Computed values

Within ωB97M-V//ωB97X-D3(BJ), the EI fragmentation NiBr + e⁻ → Br⁺ + Ni + 2e⁻ in the gas phase (remark: not checked against measurements; includes a large, rough spin-orbit shift) is found to have a thermochemical threshold at 0 K of 15.16 eV.
Within ωB97M-V//ωB97X-D3(BJ), the gas-phase dissociative electron attachment e⁻ + B(NH2)3 → B(NH2)2⁻ + NH2 (remark: not checked against measurements) is found to have a thermochemical threshold at 0 K of 5.37 eV.